Calculated properties

## gaseous As4⁺, doublet, cation of: tetraarsenic
ωB97X-D3(BJ) results
smallest arsenic-arsenic bond distance: 2.359 Å
d_max(As–As bond): 2.572 Å